Computed values

[PBEsol] monoclinic Sn6Ge7Si3 (Pm, monoclinic), neutral Ge antisite on the Sn site (site 3 of 6), relative to the pure elements, supercell of 32 atoms: defect formation energy = -0.27 eV
[SevenNet-0 (machine-learned potential)] trigonal Zn2Cd4S3Te3 (P3m1, trigonal), neutral Cd self-interstitial, relative to the pure elements, supercell of 36 atoms: defect formation energy = 0.96 eV
[optPBE-vdW] Ga4PAs2Sb (Pm), neutral Sb vacancy, 32-atom cell, from the pure elements (remark: doubtful: it includes the strain energy of another functional's geometry): defect formation energy = 1.32 eV
[MACE-MPA-0 (machine-learned potential)] AuCu2GaS4 (I-42m), neutral S-on-Au antisite, 32-atom cell, from the pure elements: defect formation energy = 0.88 eV
[r²SCAN+D4] orthorhombic ZnHgTe2 (C222, orthorhombic), neutral Te antisite on the Zn site (site 2 of 2), relative to the pure elements, supercell of 24 atoms (remark: doubtful: it includes the strain energy of another functional's geometry): defect formation energy = 2.48 eV
[PBEsol] orthorhombic Pb8Se3Te5 (Pmm2, orthorhombic), neutral vacancy on the Te sublattice (site 1 of 3), relative to the pure elements, supercell of 32 atoms: defect formation energy = 1.96 eV
[HSE06] monoclinic NiC2N2S2 (C2/m, monoclinic), neutral vacancy on the N sublattice, relative to the pure elements, supercell of 42 atoms (remark: doubtful: it includes the strain energy of another functional's geometry): defect formation energy = 3.02 eV
[PBEsol] orthorhombic AlZnLa (Pnma, orthorhombic), neutral O interstitial, relative to the pure elements, supercell of 24 atoms: defect formation energy = -4.18 eV